Computed values

crystal, symmetry, case, theory, remark, result
a-SiO2 (4.1 OH/nm²), -, "band of the antisymmetric C-H stretch of CH3 bonded to N (the 2nd highest in wavenumber of 3 such; 2 modes per cell) at the reacting site before the step O-H* + (O)2Hf(NEtMe)2* → (O)3Hf(NEtMe)* + HNEtMe (earlier: Hf(NEtMe)4 binds at O-H and loses NEtMe as HNEtMe, then the grafted group loses NEtMe as HNEtMe to another O-H), 1.5 nm² cell", rev-vdW-DF2, "such values missed their lab check in r2SCAN+rVV10; one small patch, and a learned potential made the glass", harmonic wavenumber (intensity-weighted mean) 2964 cm-1
bare Ir(111) surface, -, "band of the C-C stretch of CH bonded to two C and Co (the lower in wavenumber of 2 such; one mode per cell) at the reacting site after the step CoCp(CO)2 → Co(C5H5)(CO)* + CO*, 1.0 nm² cell", rev-vdW-DF2, such values missed their lab check in r2SCAN+rVV10; the product may have lower forms, harmonic wavenumber 1112 cm-1
(110)-oriented silicon with hydrogen surface termination outside the reaction site, -, "band of the bend of SiH bonded to three Si (the lower in wavenumber of 2 such; 2 modes per cell) at the reacting site after the step Ge2H6(g) → GeH3* + GeH3* (at two bonded surface atoms (bare Ge and bare Ge)), 1.3 nm² cell", PBEsol, the product may have lower forms, harmonic wavenumber (intensity-weighted mean) 577 cm-1
hydroxylated α-Al2O3(0001) (15.3 bridging OH/nm²), -, "band of the bend of OH bonded to two Al (mixed with the Mo-F stretch of F bonded to Mo; the 4th highest in wavenumber of 4 such; one mode per cell) at the reacting site before the step O-H* + O-MoF5* → (O)2MoF4* + HF (earlier: MoF6 binds at O-H and loses F as HF), 1.4 nm² cell", rev-vdW-DF2, "such values missed their lab check in r2SCAN+rVV10; less sure, as it couples to atoms that were held", harmonic wavenumber 707 cm-1
otherwise clean Si0.75Ge0.25(001)-2×1, -, "band of the Si-H stretch of SiH bonded to three Si (one mode per cell) at the reacting site before the step H* + H* → H2(g) (at the two atoms of one dimer (Si-H and Si-H)), 2.4 nm² cell", PBEsol, -, harmonic wavenumber 2103 cm-1
diamond-cubic Ge, Fd-3m, "C_Ge-Si_Ge associate, at the measured lattice, charge 0, C3v symmetry, local vibrational mode: the 3rd highest of 4, 2-fold degenerate", PBEsol, -, "harmonic wavenumber (64-site cell, one k-point) 350 cm-1"
wurtzite GaN, -, "Fe_Ga-P_N associate, charge -1, Cs symmetry, local vibrational mode: the highest of 3, mainly a stretch of Ga-P, in a phonon gap", PBEsol at r²SCAN's lattice, "its lab check passed, but had no case like this", harmonic wavenumber 460 cm-1
bare Ru(0001) surface, -, "band of the symmetric stretch of H bonded to B and Ru (the lower in wavenumber of 2 such; one mode per cell) at the reacting site after the step BH3 → BH2* + H*, 1.0 nm² cell", r²SCAN+rVV10, such values missed their lab check in r2SCAN+rVV10; the product may have lower forms, harmonic wavenumber 1837 cm-1; harmonic wavenumber with D in place of H 1326 cm-1
β-Si3N4(0001) functionalized with NH2 at 6.0/nm² and NH at 6.0/nm², -, "band of the symmetric N-H stretch of weakly hydrogen-bonded NH2 bonded to Si (5 modes per cell) at the reacting site before the step Ru(dmbd)(CO)3 → Ru(dmbd)(CO)2* + CO (dmbd = 2,3-dimethylbutadiene), 1.5 nm² cell", rev-vdW-DF2, such values missed their lab check in r2SCAN+rVV10, harmonic wavenumber (intensity-weighted mean) 3392 cm-1
4H-SiC, -, "Mg_Si-Si_C associate, 4H polytype, charge -1, C3v symmetry, local vibrational mode: the 2nd highest of 4, mostly of atoms other than the defect's Mg, 2-fold degenerate, in a phonon gap", RPBE at r²SCAN's lattice, "its lab check passed, but had no case like this", harmonic wavenumber 698 cm-1
amorphous InGaZnO4 with 6.9 OH per nm², -, "band of the bend of OH bonded to Ga (the higher in wavenumber of 2 such; one mode per cell) at the reacting site before the step O-H* + SiMe3(NMe2) → O-SiMe3* + HNMe2, 1.2 nm² cell", rev-vdW-DF2, "such values missed their lab check in r2SCAN+rVV10; one small patch, and a learned potential made the glass", harmonic wavenumber 872 cm-1
"hydroxylated monoclinic HfO2(-111), with 2.3 terminal OH and 2.3 bridging OH per nm²", -, "band of the Mo-O stretch of O bonded to three Hf and Mo (mixed with the Mo-O stretch of OH bonded to Hf and Mo; Hf-O stretch of O bonded to three Hf and Mo; one mode per cell) at the reacting site after the step O-MoF5* + H2O → O-MoF4(OH)* + HF (earlier: MoF6 binds at O-H and loses F as HF), 1.3 nm² cell", r²SCAN+rVV10, "such values missed their lab check in r2SCAN+rVV10; other bonds also changed, which the equation doesn't show; the product may have lower forms", harmonic wavenumber 611 cm-1; harmonic wavenumber with D in place of H 612 cm-1
zinc-blende InP, F-43m, "Si on In's site next to a vacancy of P, charge +1, Cs symmetry, local vibrational mode: the 2nd highest of 5", HSE06 at r²SCAN's lattice, -, "harmonic wavenumber (64-site cell, one k-point) 440 cm-1"
molybdenite (MoS2), P63/mmc, "O_S-Se_S associate, 2H polytype, at the measured lattice, charge 0, C1 symmetry, local vibrational mode: the 3rd highest of 4", r2SCAN, may lie within the host's longitudinal optical band, harmonic wavenumber 485 cm-1
ordered Hf0.5Zr0.5O2, Pc, "La_Zr-H_i associate, polar orthorhombic phase, Hf and Zr in alternate (001) planes, charge 0, C1 symmetry, local vibrational mode: the highest of 2, mainly a stretch of O-H", HSE06 at r²SCAN's lattice, -, harmonic wavenumber 3656 cm-1
bare Mo(110), -, "band of the symmetric Si-C stretch of CH3 bonded to Mo and Si (one mode per cell) at the reacting site after the step SiHMe3 → SiMe3* + H*, 1.1 nm² cell", PBEsol, such values missed their lab check in r2SCAN+rVV10; the product may have lower forms, harmonic wavenumber 584 cm-1
2H-AlN, -, "B_Al-Zr_Al associate, charge +1, C1 symmetry, local vibrational mode: the 3rd highest of 3 found about its light atoms, mostly of atoms other than the defect's B, in a phonon gap", RPBE at r²SCAN's lattice, "its lab check passed, but had no case like this; the structure may be metastable in r2SCAN; the defect has a further local mode, which wasn't calculated", harmonic wavenumber 589 cm-1
h-BN, P63/mmc, "Be on B's site next to C on B's site, at the measured lattice, charge 0, Cs symmetry, local vibrational mode: the only one", PBEsol, may lie within the host's longitudinal optical band, harmonic wavenumber 1555 cm-1